Computed values

[HSE06+D3(BJ)] Ti₃STe₅ (P3m1, no. 156), lattice fixed to that of Hf₃STe₅: D(E) averaged from about 0.2 eV below to about 0.2 eV above EF = 0.211 states/eV per atom
[DFT-LDA] Ag₅ScAs (P4/mmm, no. 123), biaxial ε∥ = +2%, (001) plane: D(E) averaged from about 0.2 eV below to about 0.2 eV above EF = 0.521 states/eV per atom, elastic strain energy = 2.818 meV atom⁻¹, mean in-plane normal stress in the tension-positive convention = 1.271 GPa
[HSE] Ni2Te3 (R-3): D(E) averaged from about 0.2 eV below to about 0.2 eV above EF = 0.434 states/eV per atom
[AM05] Co₂NiTi (P4/mmm, no. 123): D(E) averaged from about 0.2 eV below to about 0.2 eV above EF = 0.890 states/eV per atom, average Fermi velocity = 2.399 10⁵ m/s, DOS spin polarization near EF = -65.34 %, max. atomic spin moment ms = 0.876 μ_B
[HSE] ordered TaGa₀.₇₅Al₀.₂₅ (Pmm2, no. 25): D(E) averaged from about 0.2 eV below to about 0.2 eV above EF = 0.198 states/eV per atom
[r²SCAN] CrTiP (P-62m, no. 189), biaxial ε∥ = +0.8%, (0001) plane: D(E) averaged from about 0.2 eV below to about 0.2 eV above EF = 0.504 states/eV per atom, elastic strain energy = 2.121 meV atom⁻¹, mean in-plane normal stress in the tension-positive convention = 3.415 GPa
[r²SCAN] RuNi2Pt2Pd (P4/mmm), +1% biaxial strain in the (001) plane (remark: doubtful): D(E) averaged from about 0.2 eV below to about 0.2 eV above EF = 1.282 states/eV per atom, DOS spin polarization near EF = -57.44 %, max. atomic spin moment ms = 0.820 μ_B
[HSE06+D3(BJ)] Hf₃S₅Te (P3m1, no. 156), +4.5% shear, axes [11-20] and [0001]: D(E) averaged from about 0.2 eV below to about 0.2 eV above EF = 0.144 states/eV per atom
[GGA-PBEsol] Ga₅CoFe₄ (P4/mmm, no. 123), biaxial ε∥ = -1%, (001) plane: D(E) averaged from about 0.2 eV below to about 0.2 eV above EF = 0.974 states/eV per atom, DOS spin polarization near EF = -67.67 %, max. atomic spin moment ms = 0.717 μ_B, elastic strain energy = 2.015 meV atom⁻¹, mean in-plane normal stress in the tension-positive convention = -2.472 GPa
[r²SCAN] Hf2O3 (C2/m), +0.75% uniaxial strain along [010]: D(E) averaged from about 0.2 eV below to about 0.2 eV above EF = 0.334 states/eV per atom, elastic strain energy = 0.402 meV atom⁻¹, uniaxial tensile stress (negative in compression) = 1.209 GPa
[BEEF-vdW] Pd₂MnTa (I4/mmm, no. 139) (remark: not the ground state): D(E) averaged from about 0.2 eV below to about 0.2 eV above EF = 0.714 states/eV per atom, average Fermi velocity = 4.087 10⁵ m/s, DOS spin polarization near EF = -51.26 %, max. atomic spin moment ms = 3.063 μ_B
[GGA-PBEsol] ordered Al₀.₅Ga₀.₅Te (P4/nmm, no. 129), biaxial ε∥ = -1.5%, (001) plane (remark: doubtful: the k-mesh, or the interpolation on it, may be too coarse): D(E) averaged from about 0.2 eV below to about 0.2 eV above EF = 0.434 states/eV per atom
[rev-vdW-DF2] NbSnPtS6 (P3m1), +2.25% shear strain between [1-100] and [11-20]: D(E) averaged from about 0.2 eV below to about 0.2 eV above EF = 0.272 states/eV per atom, elastic strain energy = 1.799 meV atom⁻¹, stress in shear = 1.274 GPa
[LDA+SOC] Al₄Fe₅Ge (P4/mmm, no. 123): D(E) averaged from about 0.2 eV below to about 0.2 eV above EF = 1.056 states/eV per atom, max. atomic spin moment ms = 0.700 μ_B, maximum absolute local orbital moment = 0.038 μ_B
[r²SCAN] In₅N₃As₂ (I4/mmm, no. 139), pressure: 9 GPa: D(E) averaged from about 0.2 eV below to about 0.2 eV above EF = 0.233 states/eV per atom
[r²SCAN] Co₃Ru₆Mo (P3m1, no. 156), (10-10) biaxial strain, ε∥ = +3%, ε⊥ = 0: D(E) averaged from about 0.2 eV below to about 0.2 eV above EF = 0.895 states/eV per atom, DOS spin polarization near EF = -19.55 %, max. atomic spin moment ms = 2.038 μ_B, elastic strain energy = 40.84 meV atom⁻¹, mean in-plane normal stress in the tension-positive convention = 15.40 GPa
[HSE] Hg4SrAs2 (R-3m): D(E) averaged from about 0.2 eV below to about 0.2 eV above EF = 0.255 states/eV per atom
[LDA (VWN)] Zr₂Si (P4/nmm, no. 129): D(E) averaged from about 0.2 eV below to about 0.2 eV above EF = 0.647 states/eV per atom
[GGA-PBEsol] Ga₅NiCoRu₃ (P4mm, no. 99), pressure: 8 GPa: D(E) averaged from about 0.2 eV below to about 0.2 eV above EF = 0.572 states/eV per atom
[DFT-LDA] Cu₅Ag₄Co (P3m1, no. 156): D(E) averaged from about 0.2 eV below to about 0.2 eV above EF = 0.491 states/eV per atom, DOS spin polarization near EF = -35.30 %, max. atomic spin moment ms = 1.597 μ_B
[DFT-LDA] Ag4CuNiSn2 (Pm), +1% uniaxial strain along [100]: D(E) averaged from about 0.2 eV below to about 0.2 eV above EF = 0.357 states/eV per atom
[HSE] PbSc₄Te₃ (Pm-3m, no. 221): D(E) averaged from about 0.2 eV below to about 0.2 eV above EF = 0.315 states/eV per atom
[TPSS] bcc Fe (Im-3m): D(E) averaged from about 0.2 eV below to about 0.2 eV above EF = 0.879 states/eV per atom, average Fermi velocity = 4.178 10⁵ m/s, DOS spin polarization near EF = 45.48 %, max. atomic spin moment ms = 2.287 μ_B; vs expt.: ordered moment 2.2 μB (bcc, for Fe, 0 K, neutron diffraction)
[DFT-LDA] InAuPd₄ (C2/m, no. 12), biaxial ε∥ = +1.6%, (001) plane: D(E) averaged from about 0.2 eV below to about 0.2 eV above EF = 0.491 states/eV per atom